{"formula": "aluminum phosphide (AlP)", "sg": "I-4m2", "case": "substitutional Ge impurity at the P site, doped at 1 in 27, biaxially strained by -0.8% in the (001) plane", "xc": "revPBE+D3(BJ)", "remark": "doubtful: the moment doesn't fit the electron count, so bands are partly filled on this k-mesh", "M_tot per cell [μ_B]": 0.501, "max. atomic spin moment ms [μ_B]": 0.201}
{"formula": "(100)-oriented GePd2Si surface", "sg": "Pmn2_1", "case": "film 7.0 angstroms in thickness", "xc": "WC", "remark": "doubtful: it includes the strain energy of another functional's geometry", "surface energy σ [J/m2]": 1.5}
{"formula": "(11-20)-oriented Cd4SSeTe2 surface", "sg": "R3m", "case": "film 6.6 angstroms in thickness", "xc": "r²SCAN", "surface energy σ [J/m2]": 0.3}
{"formula": "Al2AsP", "sg": "R3m", "case": "substitutional Pb impurity at the Al site (next to 1 As and 3 P), in-plane biaxial strain of -1.2%, (0001) orientation (pseudocubic {111}), 1-in-14 substitution", "xc": "PBEsol", "remark": "doubtful", "M_tot per cell [μ_B]": 0.414, "max. atomic spin moment ms [μ_B]": 0.046}